Computed values

We ran HSE06 on Re_i in Si-I (charge 0, spin 1/2, about D2 symmetry, nucleus: Si with 4 Si at 2.35 to 2.36 Å, 5.95 Å from the atom with the most spin, mean of 4 alike) (remark: sensitive to the k-mesh) and found that its local spin population from Voronoi analysis is 0.009 electrons, its PAW-sphere s spin population of the atom is 0.002 electrons and its l = 1 component of the spin population in the atom's PAW sphere is 0.002 electrons.